First-principles data

GaInSe2, atomically thin sheet, biaxially strained in plane by +2.4% / PET-OMat-S (machine-learned potential) / strain energy: 8.314 meV per atom / mean in-plane 2D stress (positive = tensile): 1.554 N/m
Zn2SiO4 (I-42d), -1.5% biaxial strain in the (001) plane / PBE / strain energy: 2.370 meV per atom / average in-plane normal stress (+ tensile, − compressive): -1.956 GPa
Ag2Na3 (P4/mmm), under +4.5% shear between [100] and [001] / PET-OMAD-S (machine-learned potential) / strain energy: 1.790 meV per atom / shear stress σ_s: 0.525 GPa
AlGa2P3 (P3m1), +2% strain applied along the [0001] axis / GFN1-xTB (tight binding) / strain energy: 3.230 meV per atom / axial stress under uniaxial loading (tensile positive): 2.350 GPa
Ni6CoMn (P4/mmm), +1.6% biaxial strain in (001), no Poisson relaxation / PBEsol (remark: doubtful) / strain energy: 7.455 meV per atom
SnGeRhVTe6, atomically thin sheet, biaxially strained in plane by +4.8% / CHGNet 0.3.0 (machine-learned potential) / strain energy: 17.02 meV per atom / mean in-plane 2D stress (positive = tensile): 1.161 N/m
Mo2W2TaC5 (P3m1), under +4.5% shear between [0001] and [1-100] / PET-OMAD-S (machine-learned potential) / strain energy: 13.82 meV per atom / shear stress σ_s: 9.508 GPa
Zn3S2Se (P3m1), biaxially strained by +1.2% in the (11-20) plane / Stillinger-Weber (force field) / strain energy: 2.320 meV per atom / average in-plane normal stress (+ tensile, − compressive): 1.450 GPa